Simulation summary

compound & system & method & remark & result \\
\hline
gas-phase ligand exchange between SnCl$_{4}$ and AlI$_{3}$ to form SnCl$_{3}$I and AlClI$_{2}$ & - & PW6B95-D3(BJ)//ωB97X-D3(BJ) & not checked against measurements & 298 K reaction enthalpy -33.2 kJ/mol \\
gas-phase reaction SiCl3(CH2CH2CH3) + cyclo[OSiH2OSiH2] → SiCl2(CH2CH2CH3)(OSiH2OSiH2Cl) & second reactant: a molecular model of a siloxane ring of two Si; surface modeled: silica & ωB97M-V//ωB97X-D3(BJ) & not checked against measurements & 298 K reaction enthalpy -157.4 kJ/mol; ΔG of reaction at 100 °C and 1 bar -100.9 kJ/mol; ΔG of reaction at 200 °C and 1 bar -83.9 kJ/mol; ΔG of reaction at 300 °C and 1 bar -66.8 kJ/mol; ΔG of reaction at 400 °C and 1 bar -49.5 kJ/mol \\
gas-phase reaction SiF3(NEtMe) → SiF3(NHMe) + C2H4 & - & r²SCAN-D4//PBE0-D3(BJ) & not checked against measurements & ΔH_298K for the reaction 81.9 kJ/mol \\
the gas-phase reaction SiI3OH → SiI2O + HI & - & ωB97M-V//PBE0-D3(BJ) & not checked against measurements & ΔH_298K of reaction 245.7 kJ/mol \\
gas-phase reaction GaMe2(NEt2) → GaMe2(NHEt) + C2H4 & - & PBE0-D3(BJ) & not checked against measurements & ΔH_298K for the reaction 86.4 kJ/mol; reaction entropy at 298 K and 1 bar 173 J/(mol K) \\
gas-phase reaction Si(CH3)3(N(C(CH3)(NCH3))(CH3)) → Si(CH3)3(N(C(CH3)(N))(CH3)) + CH3 & - & ωB97M-V//PBE0-D3(BJ) & - & ΔH_298K of reaction 322.2 kJ/mol \\
gas-phase reaction AlH2(CH2CHCH2) → AlH(CH2CHCH2) + H & - & rev-vdW-DF2//PBE0-D3(BJ) & not checked against measurements & ΔH_298K of reaction 330.8 kJ/mol \\
the gas-phase reaction Sc(iBu)3 → ScH(iBu)2 + Me2C=CH2 & - & CCSD(T)//PBE0-D3(BJ) & not checked against measurements & ΔH_298K for the reaction 107.3 kJ/mol \\
the gas-phase reaction RuHCl2 → RuCl + HCl & - & r²SCAN-D4//PBE0-D3(BJ) & not checked against measurements; spin-orbit coupling is treated only roughly & ΔH_298K for the reaction 242.1 kJ/mol \\
gas-phase abstraction Ru(C6H6)(chd) + H → Ru(cyclo[CH2CHCHCHCHCH])(C6H6) + H2 & chd: 1,3-cyclohexadiene & ωB97M-V//ωB97X-D3(BJ) & this method missed its lab check on transition metals' reaction enthalpies & 298 K reaction enthalpy -78.2 kJ/mol; ΔG of reaction at 100 °C and 1 bar -86.6 kJ/mol; ΔG of reaction at 200 °C and 1 bar -89.1 kJ/mol; ΔG of reaction at 300 °C and 1 bar -91.6 kJ/mol; ΔG of reaction at 400 °C and 1 bar -94.2 kJ/mol \\
gas-phase reaction ZrF4 + NH3 → ZrF3(NH2) + HF & - & PBE0-D3(BJ) & not checked against measurements & ΔH_298K for the reaction 108.0 kJ/mol; reaction entropy at 298 K and 1 bar 32 J/(mol K) \\
the gas-phase reaction cyclo[CH(CH(CH3)2)CH2CH2CH(CH3)CH2CH2] → cyclo[C(CH3)CH2CH2CH(CH(CH3)2)CH2CH] + H2 & - & CCSD(T)//PBE0-D3(BJ) & not checked against measurements & ΔH_298K of reaction 106.5 kJ/mol \\
the gas-phase oxidative addition IrCl(CO)2 + HCl → IrHCl2(CO)2 & - & r²SCAN-D4//ωB97X-D3(BJ) & the same calculation in ωB97M-V missed its lab check on transition metals' reaction enthalpies & 298 K reaction enthalpy -99.9 kJ/mol \\
gas-phase insertion reaction of SiCl$_{2}$ with Al(CH$_{3}$)$_{3}$ giving Al(SiCl$_{2}$CH$_{3}$)(CH$_{3}$)$_{2}$ & - & PW6B95-D3(BJ)//ωB97X-D3(BJ) & - & 298 K reaction enthalpy -153.3 kJ/mol \\
addition channel of the gas-phase WO$_{2}$Cl$_{2}$ + N$_{2}$H$_{4}$ reaction leading to WO(NH$_{2}$NH)(OH)Cl$_{2}$ & - & PW6B95-D3(BJ)//ωB97X-D3(BJ) & not checked against measurements & 298 K reaction enthalpy -65.2 kJ/mol \\
the gas-phase reaction Mo(CH2CHCH2)4 → MoH(CH2CHCH2)3 + CH2CCH2 & - & RPBE//PBE0-D3(BJ) & not checked against measurements & ΔH_298K of reaction 113.4 kJ/mol \\
the gas-phase reaction Al(CH3CH(CH3)O)(CH3)2 + Si(O)(OSiH3)3 → Al(CH3CH(CH3)O)(CH2)(CH3) + Si(OH)(OSiH3)3 & second reactant: a molecular model of a non-bridging oxygen, which is an Si-O radical; surface modeled: silica & PW6B95-D3(BJ)//ωB97X-D3(BJ) & not checked against measurements; the pair has a much lower bound form, so the molecule may stay on the site instead & 298 K reaction enthalpy -87.7 kJ/mol \\
gas-phase reaction TeI2 + H2O → TeI(OH) + HI & - & r²SCAN-D4//PBE0-D3(BJ) & not checked against measurements & ΔH_298K for the reaction 91.7 kJ/mol \\
gas-phase reaction Hf(vinyl)(OMe)3 → HfH(OMe)3 + C2H2 & - & ωB97M(2)//PBE0-D3(BJ) & not checked against measurements & ΔH_298K for the reaction 173.7 kJ/mol \\
the gas-phase reaction Cu(hfac)(vtms) → Cu(hfac) + vtms & hfac: hexafluoroacetylacetonate, vtms: vinyltrimethylsilane, SiC5H12 & RPBE//PBE0-D3(BJ) & not checked against measurements & ΔH_298K of reaction 151.6 kJ/mol \\
gas-phase reaction Rh(EtCp)(chd) + NH3 → Rh(NH2)(chd) + EtCpH & chd: 1,3-cyclohexadiene & CCSD(T)//PBE0-D3(BJ) & not checked against measurements & ΔH_298K for the reaction 211.7 kJ/mol \\
gas-phase reaction RuF5 + SiH4 → RuHF4 + SiH3F & - & PBE0-D3(BJ) & not checked against measurements & ΔH_298K for the reaction -190.9 kJ/mol; reaction entropy at 298 K and 1 bar 15 J/(mol K) \\
the gas-phase reaction Si(CH3)2(N(CH3)2)2 + cyclo[CH2SiH2CH2SiH2] → Si(CH3)2(N(CH3)2)(CH2SiH2CH2SiH2N(CH3)2) & second reactant: a molecular model of a carbosilane ring of two Si; surface modeled: a low-k organosilicate & PBE0-D3(BJ)//ωB97X-D3(BJ) & not checked against measurements & 298 K reaction enthalpy -85.3 kJ/mol \\
the gas-phase protolysis IrCp(CO)2 + HCl → IrCl(CO)2 + CpH & - & PW6B95-D3(BJ)//ωB97X-D3(BJ) & the same calculation in ωB97M-V missed its lab check on transition metals' reaction enthalpies & 298 K reaction enthalpy 99.6 kJ/mol \\